[HSE06 on r2SCAN+rVV10 geometries] polar orthorhombic (Pca21) ZrO2 with Mn on 3.12% of the cation sites and compensating vacancies on 1.56% of the O sites, stress-free, one quasi-random Zr31MnO63 cell, uniform polarization reversal through the tetragonal structure: calculated electronic band gap (at the transition state) = 3.89 eV